{"compound": "Ru(0001)/amorphous SiO₂/Ru(0001) structure with its oxygen content raised by 1.1 atoms per nm²", "system": "interface 2", "method": "r2SCAN", "remark": "one small model of the interface", "n_Ru-O (areal density of electrode-to-oxide bonds) [per nm²]": 8.4, "mean interfacial bond length d(Ru-O), electrode to oxide [Å]": 2.24, "n_Ru-Si (areal density of electrode-to-oxide bonds) [per nm²]": 1.1, "mean interfacial bond length d(Ru-Si), electrode to oxide [Å]": 2.34}